Calculated properties

aqueous [Zr(C2H4NO2)(OH)2(H2O)3]⁺ ion, pentagonal bipyramidal, singlet, ligand bound by 1 amine N and 1 carboxyl O; ligand, in any protonation state: glycinate
functional: ωB97M-V/SMD//B3LYP-D4 with no outer waters
IAO charge on Zr: 1.71 e
total IAO charge on the glycinate ligand: -0.40 e
average IAO charge per hydroxide ligand: -0.44 e
mean net charge per inner-sphere water molecule in the intrinsic atomic orbital basis: 0.19 e
intrinsic atomic orbital (IAO) charge of the most positive hydrogen: 0.442 e

Ca/Sn co-substituted wurtzite GaN with cation-site fractions of 12.5% Ca and 12.5% Sn, fully relaxed, one Ga36Ca6Sn6N48 SQS, uniform switching through the layered hexagonal (P6_3/mmc) structure
functional: HSE06 on r²SCAN+rVV10 geometries
calculated electronic band gap (at the transition state): 1.74 eV

low-density amorphous InGaZnO4 (mass density 5.24 g/cm³) containing an H_i defect, simulation cell of 168 atoms, sample ID 6
functional: HISS + transition-state theory with r²SCAN prefactors
remark: a learned potential made the glass; the activation energy is too high, to judge by measurements
base-10 logarithm of the diffusivity prefactor D0 in cm²/s in the +1 charge state, 100–400 °C: -1.5

gas-phase dissociation NbF5(NHMe2) → NbF5 + HNMe2
functional: ωB97M-V//ωB97X-D3(BJ)
remark: not checked against measurements
BDE at 0 K: 1.39 eV

La atom occupying an Zr site in amorphous Ru50Zr50, mean value over the sites sampled
functional: r2SCAN meta-GGA
remark: a learned potential made the glass
Bader charge on the La atom: 1.04 e
volume of the Bader basin of La: 19.8 Å^3
on-site magnetic moment of La: 0 Bohr magnetons
shortest La–X distance (X = any atom): 2.55 angstrom

(0001) face of beta-Si3N4 carrying 6.0 NH2 sites and 6.0 NH sites per nm², band of the N-H stretch of NH bonded to two Si (one mode per cell) at the reacting site after the step N-H* + HfCl4 → N-HfCl3* + HCl, 1.5 nm² supercell
functional: DFT (PBEsol)
remark: the product may have lower forms
mean length of the bonds involved in the stretch: 1.025 angstrom

dissociation step *SiH3SiH → *SiH3 + *SiH on the (0001) facet of Ti5Si3 terminated by both Si and Ti
functional: harmonic transition-state theory on rev-vdW-DF2
remark: this method missed its lab check on barriers; the program warned about an electronic state; an earlier saddle may be higher
lg(k_fwd/s⁻¹) at 200 °C: 10.1
lg(k_fwd/s⁻¹) at 300 °C: 10.5
lg(k_fwd/s⁻¹) at 400 °C: 10.7
log10 of the reverse rate constant in s⁻¹ at 300 °C, per site at unit coverages: 0.8

InSb (F-43m) at a substitutional Hg doping level of 4.5×10²⁰ cm⁻³ (In-site dopant fraction x = 3.12%), periodic doping, neutral charge state, lattice vectors held at pristine r2SCAN+rVV10 values, SOC off
functional: LAK on r²SCAN geometries
remark: not checked against measurements
carrier group velocity at the Fermi surface divided by that of the pristine host band, corrected for the array's zone folding: 1.01
Fermi-surface spectral weight of the unfolded band: 91 %
Hg contribution to the band at the Fermi level: 2.6 %
replaced-atom character of the undoped band at the Fermi surface: 0.7 %

the fourth transition state in the aqueous oxidation of the Ge-Si bond of Ge(SiH3)(OH)2-SiH3 (a cluster model of SiGe) by H2O2, no further explicit waters, etchant at 1 mol/L, multistep oxidation; at this point: Ge-O forms, O-O breaks and H transfer
functional: B3LYP-D4/C-PCM
r(Ge–Si_leaving): 4.371 angstrom
imaginary-mode frequency νi (magnitude): 489 1/cm
length of the partially formed Ge-O bond: 2.158 angstrom
bond angle between the attacking and departing groups: 25 degrees

Pt [Fm-3m, No. 225], S interstitial at the 60° 1/2⟨110⟩ dislocation, b = 1/2⟨110⟩, line direction ⟨110⟩, slip plane (111), defect spacing of 8.3 Å along the line
functional: RPBE on PBEsol geometries
remark: the same calculation in r2SCAN missed its lab check in other metals
segregation energy to the dislocation, sign chosen so that positive means attraction: 3.00 eV

interstitial O near the interface of amorphous Al2O3 on amorphous In3GaZn2O8, 1.3 Å into the amorphous Al2O3 from interface 1, bonded to 2 O at charge +2, bonded to 3 Al at charge -2
functional: HISS
remark: one site in one model; the glass itself may hold the carrier; includes a wider rearrangement of the stack; not converged with the cell's size; its depth differs with its charge; the same calculation in HSE06 missed its lab check
Fermi level above the amorphous In3GaZn2O8 VBM at which charge states +2 and +1 have equal formation energy: 0.27 eV

interstitial O in amorphous In-Zn oxide (In:Zn = 2:1), at a site where it rests at charge 0 as a peroxide ion, with O bonded to In at 2.16 Å, In at 2.36 Å, In at 2.43 Å, In at 2.57 Å, and O bonded to In at 2.20 Å, In at 2.31 Å, Fermi level at the conduction band minimum, against ½O2
functional: HSE06 hybrid DFT
remark: a learned potential made the glass; not checked against measurements, and a related check on crystals missed; one site in one model
charged-state formation energy (q = -2): -0.25 eV